Within rev-vdW-DF2, epitaxial Ni strained to the in-plane lattice of Ta(110) (remark: the same calculation in r2SCAN+rVV10 missed its lab check on wetting; the program warned about an electronic state) is found to have a mean adatom binding energy in the first ML, gas-phase atom reference (positive = bound) of 5.23 eV.